clean W(100), one impact of a neutral 25 eV He atom, 0° off-normal, 0 K slab, initial line of flight 1.29 and 1.64 Å from two W atoms of the top layer, depth z positive into the slab from the outermost host atom; r2SCAN molecular dynamics (remark: one trajectory, not a mean); projectile depth at 12.5 fs: 0.57 Å; projectile depth at 15.2 fs: 1.08 Å; projectile depth at 27.4 fs: 2.31 Å; projectile depth at 37.4 fs: 2.43 Å; projectile depth at 38.9 fs: 2.14 Å; projectile depth at 50 fs: -0.19 Å
Si(100)-2×1 fully covered by Br-Si-Si-Br dimers, one impact of a neutral 25 eV Ar atom, incident along the normal, on a line that passes 0.93 Å from Br 2.1 Å above the top and 0.70 Å from Si at the top, slab at 0 K, depths below the host's highest atom, negative above it; r2SCAN molecular dynamics (remark: one trajectory, not a mean); projectile depth at 1.2 fs: -5.82 Å; projectile depth at 7.1 fs: -5.17 Å; projectile depth at 13 fs: -4.52 Å; projectile depth at 19.2 fs: -3.88 Å; projectile depth at 26.8 fs: -3.27 Å; projectile depth at 28.6 fs: -3.17 Å